{"formula": "Re2Hf", "sg": "P63/mmc", "case": "r2SCAN structure", "xc": "LAK", "product ρλ of resistivity and mean free path (constant mean free path, along a) [×10⁻¹⁶ Ω m²]": 13.3, "product ρλ of resistivity and mean free path (constant mean free path, along c) [×10⁻¹⁶ Ω m²]": 10.5, "product ρλ of resistivity and mean free path (constant mean free path, from the conductivity's mean over directions) [×10⁻¹⁶ Ω m²]": 12.2}
{"formula": "Hf2CuSb3", "sg": "P-4m2", "case": "r2SCAN structure", "xc": "PBEsol", "product ρλ of resistivity and mean free path (constant mean free path, along a) [×10⁻¹⁶ Ω m²]": 14.2, "product ρλ of resistivity and mean free path (constant mean free path, along c) [×10⁻¹⁶ Ω m²]": 32.1, "product ρλ of resistivity and mean free path (constant mean free path, from the conductivity's mean over directions) [×10⁻¹⁶ Ω m²]": 17.5}
{"formula": "Ag", "xc": "TASK", "remark": "not checked against measurements", "product ρλ of resistivity and mean free path (constant mean free path) [×10⁻¹⁶ Ω m²]": 8.49}
{"formula": "LaTe3", "sg": "Cmcm", "case": "r2SCAN structure, axes a < c < b", "xc": "LAK", "remark": "without dispersion, so weakly bound layers or chains may lie too far apart", "product ρλ of resistivity and mean free path (constant mean free path, along a) [×10⁻¹⁶ Ω m²]": 14.9, "product ρλ of resistivity and mean free path (constant mean free path, along b) [×10⁻¹⁶ Ω m²]": 3660, "product ρλ of resistivity and mean free path (constant mean free path, along c) [×10⁻¹⁶ Ω m²]": 14.9, "product ρλ of resistivity and mean free path (constant mean free path, from the conductivity's mean over directions) [×10⁻¹⁶ Ω m²]": 22.3}
{"formula": "Ta5Ge3B", "sg": "P63/mcm", "case": "r2SCAN structure", "xc": "r2SCAN", "product ρλ of resistivity and mean free path (constant mean free path, along a) [×10⁻¹⁶ Ω m²]": 19.1, "product ρλ of resistivity and mean free path (constant mean free path, along c) [×10⁻¹⁶ Ω m²]": 12.4, "product ρλ of resistivity and mean free path (constant mean free path, from the conductivity's mean over directions) [×10⁻¹⁶ Ω m²]": 16.2}
{"formula": "NbCuTe2", "sg": "P21/m", "case": "r2SCAN structure, axes b < a < c", "xc": "HSE06", "product ρλ of resistivity and mean free path (constant mean free path, from the conductivity's mean over directions) [×10⁻¹⁶ Ω m²]": 43.7}
{"formula": "LaAg3Al2", "sg": "P6/mmm", "case": "r2SCAN structure", "xc": "HSE06", "product ρλ of resistivity and mean free path (constant mean free path, along a) [×10⁻¹⁶ Ω m²]": 16.5, "product ρλ of resistivity and mean free path (constant mean free path, along c) [×10⁻¹⁶ Ω m²]": 11.5, "product ρλ of resistivity and mean free path (constant mean free path, from the conductivity's mean over directions) [×10⁻¹⁶ Ω m²]": 14.4}
{"formula": "Ni2LaSi", "sg": "R-3m", "case": "r2SCAN structure", "xc": "r2SCAN", "product ρλ of resistivity and mean free path (constant mean free path, along a) [×10⁻¹⁶ Ω m²]": 9.23, "product ρλ of resistivity and mean free path (constant mean free path, along c) [×10⁻¹⁶ Ω m²]": 26.1, "product ρλ of resistivity and mean free path (constant mean free path, from the conductivity's mean over directions) [×10⁻¹⁶ Ω m²]": 11.8}